| crystal | system | functional | remark | molecular adsorption energy (negative if bound) [eV] |
|---|---|---|---|---|
| amorphous Al2O3 with 7.2 OH per nm² | hexafluoroacetylacetone (enol) adsorbed, 1.11 nm² cell | optB88-vdW//r2SCAN+rVV10 | not checked against measurements; one patch of a glass that a learned potential made; the slab has a lower form | -1.42 |